Calculated properties

Formula  Space group  System  Theory  E_f [eV]
Ge2Si5  Cm  neutral Ge-on-Si antisite (site 2 of 10), 42-atom cell, Si-rich  MACE-MPA-0 (machine-learned potential)  0.0